Calculated properties

formula, space group, theory, result, measured
KLiSb2Se4, Cmcm, r2SCAN+rVV10, field gradient Vzz (K) 0.81 ×10²¹ V/m²; field gradient's asymmetry (K) 0.21; quadrupole coupling size (K) 1.18 MHz; highest NQR line (K) 0.593 MHz; field gradient Vzz (Li) -0.093 ×10²¹ V/m²; field gradient's asymmetry (Li) 0.95, -
AgCs3Se, P21/m, r2SCAN+rVV10, electron effective mass 0.75 m_e, -
eta2-AlCu, -, DFT (r2SCAN), formation energy -0.24 eV/atom, formation enthalpy -9.8 kcal/mol (298 K)
Ir2MgRhSc4, R-3m, DFT (r2SCAN), states at the Fermi level per eV per atom of its element (Sc 3d) 0.28; states at the Fermi level per eV per atom of its element (Rh 4d) 0.087; states at the Fermi level per eV per atom of its element (Ir 5d) 0.10, -